Computed values

## Au4CuSn3 in P-6m2, neutral Cu-on-Sn antisite (site 1 of 2), 32-atom cell
r²SCAN+SOC results
electronic DOS in a window of about ±0.4 eV centered on the Fermi energy: 0.395 states/eV per atom

## NbRu3Ni2Al4 in Amm2
vdW-DF-cx results
electronic DOS in a window of about ±0.4 eV centered on the Fermi energy: 0.483 states/eV per atom

## LuCo3B2 in P6/mmm, Zr_Lu, 1/6 substitution
r2SCAN meta-GGA results
electronic DOS in a window of about ±0.4 eV centered on the Fermi energy: 0.526 states/eV per atom

## ZrTiSe4 in P2/m
MGGAC results
electronic DOS in a window of about ±0.4 eV centered on the Fermi energy: 0.099 states/eV per atom

## Sc2RhZn in Fm-3m, Zn_Sc[0], 32 atoms per supercell
HSE06 hybrid DFT results
electronic DOS in a window of about ±0.4 eV centered on the Fermi energy: 0.475 states/eV per atom

## CeCr2CSi2 in P4/mmm
AM05 results
remark: doubtful: the result may have an error that comes from the set-up or the analysis
electronic DOS in a window of about ±0.4 eV centered on the Fermi energy: 1.239 states/eV per atom

## Mg3TiNi4 in P4/mmm, Cu_Ni (9-fold site), 1/16 substitution
r2SCAN meta-GGA results
electronic DOS in a window of about ±0.4 eV centered on the Fermi energy: 0.583 states/eV per atom

## BaMgAl in P4/nmm
MGGAC results
electronic DOS in a window of about ±0.4 eV centered on the Fermi energy: 0.660 states/eV per atom

## SrAuZn3 in I4mm, V_Au[0], 25 atoms per supercell
r²SCAN+SOC results
electronic DOS in a window of about ±0.4 eV centered on the Fermi energy: 0.466 states/eV per atom

## corundum-type Ti2O3 in R-3c, F substituting for O, 16.7% F
DFT-LDA results
electronic DOS in a window of about ±0.4 eV centered on the Fermi energy: 0.435 states/eV per atom

## BaZn2Bi2 in I4/mmm, V_Bi[0], 25 atoms per supercell
HSE06 hybrid DFT results
electronic DOS in a window of about ±0.4 eV centered on the Fermi energy: 0.234 states/eV per atom

## LaRhSn5 in P4/mmm
optB86b-vdW results
electronic DOS in a window of about ±0.4 eV centered on the Fermi energy: 0.510 states/eV per atom

## Sc4GeS2 in P2_1/m, V_Sc[0] (next to 2 Ge, 3 S and 1 Sc), 28 atoms per supercell
r2SCAN meta-GGA results
electronic DOS in a window of about ±0.4 eV centered on the Fermi energy: 0.585 states/eV per atom

## Ta2Pd9Zn in P4/mmm
r²SCAN+SOC results
remark: doubtful
electronic DOS in a window of about ±0.4 eV centered on the Fermi energy: 0.406 states/eV per atom

## TaVMn in Imma, v_Mn[0], 36 atoms per supercell
r2SCAN meta-GGA results
remark: doubtful: the cells may be in different spin or electronic states, so their differences needn't come from the stated change
electronic DOS in a window of about ±0.4 eV centered on the Fermi energy: 0.879 states/eV per atom

## Ti2OF5 in Imm2, N_O, 1/4 substitution
DFT (PBEsol) results
electronic DOS in a window of about ±0.4 eV centered on the Fermi energy: 0.380 states/eV per atom
spin polarisation in the vicinity of the Fermi level: 51.71 %
net μ_spin per cell: 2.956 Bohr magnetons
max. atomic spin moment ms: 0.344 Bohr magnetons

## rutile-type RuO2, Br_O, 1/16 substitution
BEEF-vdW results
electronic DOS in a window of about ±0.4 eV centered on the Fermi energy: 0.671 states/eV per atom

## In3Se4, 2D form
DFT (PBEsol) results
electronic DOS in a window of about ±0.4 eV centered on the Fermi energy: 0.179 states/eV per atom

## WC-type ZrSe, O_i[0], 54 atoms per supercell
DFT (PBEsol) results
electronic DOS in a window of about ±0.4 eV centered on the Fermi energy: 0.189 states/eV per atom

## NbWMo14 in P4/mmm, neutral H interstitial, 32-atom cell
HSE06 hybrid DFT results
electronic DOS in a window of about ±0.4 eV centered on the Fermi energy: 0.418 states/eV per atom

## Mg12In3Ga in P4/mmm, Al_Mg (site 4 of 5), 1/48 substitution
DFT (PBEsol) results
electronic DOS in a window of about ±0.4 eV centered on the Fermi energy: 0.382 states/eV per atom

## CaLaPd2P2 in C2/m
DFT (PBEsol) results
electronic DOS in a window of about ±0.4 eV centered on the Fermi energy: 0.301 states/eV per atom

## La2Ir3PtSn4 in P-4m2, neutral Sn vacancy (site 2 of 3), 30-atom cell
r2SCAN meta-GGA results
electronic DOS in a window of about ±0.4 eV centered on the Fermi energy: 0.669 states/eV per atom

## Pd2AuCu2 in Cmcm
DFT (PBEsol) results
electronic DOS in a window of about ±0.4 eV centered on the Fermi energy: 0.630 states/eV per atom
G_VRH: 45.20 GPa
VRH-averaged elastic modulus E: 125.3 GPa
highest Gamma-point phonon wavenumber of the calculated cell: 232.6 cm^-1
Poisson's ratio (Voigt–Reuss–Hill average): 0.387
polycrystalline longitudinal elastic wave velocity vl: 4.344 km/s